Calculations on electrons in Li2TeO3 [C2/c] with HSE06 with spin–orbit coupling yield a Seebeck coefficient at 900 K and a carrier concentration of 1e+18 cm⁻³ of -714 μV K⁻¹, a Seebeck coefficient at 900 K and a carrier concentration of 1e+19 cm⁻³ of -516 μV K⁻¹, a Seebeck coefficient at 900 K and a carrier concentration of 1e+20 cm⁻³ of -318 μV K⁻¹ and a Seebeck coefficient at 900 K and a carrier concentration of 1e+21 cm⁻³ of -122 μV K⁻¹. With r2SCAN, we obtain for Ca3 O7 Si2 [#46] (calculated at 600 K) a phonon frequency at 50% of cumulative κ_lat (grain size 100 nm) of 67 cm^-1 and a phonon frequency at 90% of cumulative κ_lat (grain size 100 nm) of 208 cm^-1. Calculations on artroeite (PbAl(OH)2F3) with r2SCAN+rVV10 yield a Pb-projected ⟨ω_ph⟩ of 79 cm^-1, an Al-projected ⟨ω_ph⟩ of 443 cm^-1, an O-projected ⟨ω_ph⟩ of 478 cm^-1, a H-projected ⟨ω_ph⟩ of 1702 cm^-1 and a F-projected ⟨ω_ph⟩ of 291 cm^-1. Calculations on valence-band holes in Bi2 Br1 Er1 O4 [#123] with r2SCAN with spin–orbit coupling yield a Seebeck coefficient at room temperature and a carrier concentration of 1e+18 cm⁻³ of 578 μV K⁻¹, a Seebeck coefficient at room temperature and a carrier concentration of 1e+19 cm⁻³ of 381 μV K⁻¹, a Seebeck coefficient at room temperature and a carrier concentration of 1e+20 cm⁻³ of 195 μV K⁻¹ and a Seebeck coefficient at room temperature and a carrier concentration of 1e+21 cm⁻³ of 77 μV K⁻¹. Calculations on Ca2 O9 Rb2 Si3 [#7] with r2SCAN (remark: signs depend on the cell's orientation) yield a piezoelectric strain constant d11 of 2.1 pC/N, a piezoelectric strain constant d12 of -0.6 pC/N, a piezoelectric strain constant d13 of 0.5 pC/N, a piezoelectric strain constant d15 of 2.2 pC/N, a piezoelectric strain constant d24 of -10.5 pC/N and a piezoelectric strain constant d26 of 2.6 pC/N. Calculations on As1 O3 Sc1 [#160] with r2SCAN yield an electron polaron coupling constant α of 2.37, an electron polaron binding energy of 193 meV, a polaronic electron mass of 2.0 m₀, a Fröhlich electron-phonon coupling parameter for holes of 2.95, a polaron binding energy for holes of 243 meV and a polaronic hole mass of 3.7 m₀. With r2SCAN, we obtain for delafossite CuScO2 [R-3m] a hole Fröhlich coupling constant of 2.1 and an electron polaron coupling constant α of 1.2. Calculations on electrons in Y2GeO4(CO3) [P-1] with HSE06 with spin–orbit coupling yield a Seebeck coefficient at 900 K and a carrier concentration of 1e+18 cm⁻³ of -590 μV K⁻¹, a Seebeck coefficient at 900 K and a carrier concentration of 1e+19 cm⁻³ of -393 μV K⁻¹, a Seebeck coefficient at 900 K and a carrier concentration of 1e+20 cm⁻³ of -208 μV K⁻¹ and a Seebeck coefficient at 900 K and a carrier concentration of 1e+21 cm⁻³ of -83 μV K⁻¹. Calculations on electron transport in Cu1 S3 Ta1 [#62] with HSE06 with spin–orbit coupling yield a maximum PF/τ at room temperature of 13 ×10¹⁰ W/(m K² s), a maximum PF/τ at 600 K of 24 ×10¹⁰ W/(m K² s) and a maximum PF/τ at 900 K of 36 ×10¹⁰ W/(m K² s). Calculations on durangite (NaAl(AsO4)F) with r2SCAN yield a r.m.s. amplitude of vibration of fluorine parallel to the a axis at 298 K of 0.095 angstrom, a square root of the b-axis mean-square displacement of F at 298 K of 0.077 angstrom and a u_rms,∥c(F, 298 K) of 0.065 angstrom. Calculations on electron transport in B6 Ba2 Ca1 O12 [#148] with HSE06 with spin–orbit coupling yield a Seebeck coefficient at 600 K and a carrier concentration of 1e+18 cm⁻³ of -511 μV K⁻¹, a Seebeck coefficient at 600 K and a carrier concentration of 1e+19 cm⁻³ of -315 μV K⁻¹ and a Seebeck coefficient at 600 K and a carrier concentration of 1e+20 cm⁻³ of -137 μV K⁻¹. Calculations on valence-band holes in chalcopyrite MgSiP2 with PBEsol on HSE06 bands with spin–orbit coupling yield a total DOS mass m_d* at room temperature of 0.47 m₀, an effective density of states (300 K) of 0.81 ×10¹⁹ per cm³, a modeled Seebeck coefficient at a carrier concentration of 1 × 10¹⁸ cm⁻³ and 300 K of 350 μV K⁻¹, a PF_max (model, 300 K) of 9.4 μW/(cm K²), a high-frequency dielectric constant ε_∞ of 7.70 and a total dielectric constant (electronic + ionic) of 10.3. With r2SCAN, we obtain for half-Heusler LuNiSb an elastic tensor component C11 of 212 GPa, an elastic tensor component C12 of 52.5 GPa and an elastic tensor component C44 of 62.2 GPa. With r2SCAN+U, we obtain for F7 V1 Y1 [#14] a vib. free energy (50 K) of 55 meV per atom, a vib. free energy (100 K) of 53 meV per atom, a vib. free energy (200 K) of 41 meV per atom, a vib. free energy (298 K) of 21 meV per atom, a vib. free energy (600 K) of -78 meV per atom and a vib. free energy (1000 K) of -267 meV per atom. With r2SCAN with spin–orbit coupling, we obtain for electron transport in Bi1 S2 [#12] (remark: The undoped crystal's own electrons and holes change the coefficient by 10 μV/K or more up to 10¹⁸ per cm³ at 900 K, and the second set's often at heavier doping and lower temperature too. Those values hang on the gap, and on giving electrons and holes the same relaxation time. r2SCAN usually makes a gap too narrow. HSE06 gives these bands a gap of 1.23 eV) a Seebeck coefficient at 600 K and a carrier concentration of 1e+18 cm⁻³ of -564 μV K⁻¹, a Seebeck coefficient at 600 K and a carrier concentration of 1e+19 cm⁻³ of -371 μV K⁻¹, a Seebeck coefficient at 600 K and a carrier concentration of 1e+20 cm⁻³ of -206 μV K⁻¹ and a Seebeck coefficient at 600 K and a carrier concentration of 1e+21 cm⁻³ of -84 μV K⁻¹. Calculations on Ge5Si11 [P1] with r2SCAN yield a static relative permittivity of 12.6.